Compound & Symmetry & Functional & Result \\
\hline
hexagonal B2 Na1 Rh2 & P6222 & r2SCAN meta-GGA & density ρ 5.97 g/cc; decomposition energy (negative if stable) 14 meV atom⁻¹; cohesive energy 5.20 eV atom⁻¹; electronic density of states at the Fermi level N(E_F) 0.27 per eV per atom \\
orthorhombic B1 C1 Mn3 & Cmcm & r2SCAN meta-GGA & density ρ 6.51 g/cc; decomposition energy (negative if stable) 69 meV atom⁻¹; cohesive energy 4.86 eV atom⁻¹; electronic density of states at the Fermi level N(E_F) 0.47 per eV per atom \\
MgGe(BO3)2 & P2/c & r2SCAN meta-GGA & density ρ 4.12 g/cc; decomposition energy (negative if stable) 50 meV atom⁻¹; cohesive energy 5.93 eV atom⁻¹ \\
hexagonal Ag1 Rb1 Se1 & P-6m2 & r2SCAN+rVV10 & density ρ 5.20 g/cc; decomposition energy (negative if stable) 9 meV atom⁻¹; cohesive energy 3.03 eV atom⁻¹ \\